At the r2SCAN+U level, triclinic NiCr2Ti3(PO4)6 in P1 shows a bulk over shear modulus of 2.33, a longitudinal sound speed of 7.82 km/s, a transverse sound speed of 4.09 km/s, a mean sound speed of 4.57 km/s, a Debye temperature of 590 K and a minimum lattice thermal conductivity of 1.7 W/(m K). According to r2SCAN+rVV10, monoclinic PdRh2Te6 in C2/m has a bulk modulus of 81 GPa. According to r²SCAN, CaAu9Al2 in I41/amd has a permittivity at 633 nm (ε1) of -17 and a permittivity at 633 nm (ε2) of 8.5. According to r²SCAN, trigonal BiAlSbO6 in P-31c has a quadrupole coupling size (Al) of 2.32 MHz, a highest NQR line (Al) of 0.695 MHz, a field gradient Vzz (Sb) of 6.29 ×10²¹ V/m², a field gradient's asymmetry (Sb) of 0.00, a quadrupole coupling size (Sb) of 82.5 MHz and a highest NQR line (Sb) of 24.8 MHz. According to r²SCAN, tetragonal Mn6NiPdN2 in P4/mmm has a shear modulus of 80.2 GPa, a Young's modulus of 201 GPa, a Poisson ratio of 0.25, a density of 7.15 g/cm³, a hydrostatic bulk modulus of 136 GPa and a universal anisotropy index of 0.16. According to r²SCAN, Sc3Co2In in P4/mmm has an interband ε2 (0.5 eV) of 33, an interband ε2 (0.75 eV) of 26, an interband ε2 (1 eV) of 20, an interband ε2 (1.25 eV) of 13, an interband ε2 (1.5 eV) of 14 and an interband ε2 (2 eV) of 17. At the r2SCAN+rVV10 level, trigonal GeP in P-3m1 shows a mean Bader charge (Ge) of 0.52 e and a mean Bader charge (P) of -0.52 e. According to r²SCAN, Sc3Co6P5 in Pmmn has a mean Bader charge (Sc) of 1.62 e, a mean Bader charge (Co) of -0.08 e and a mean Bader charge (P) of -0.88 e.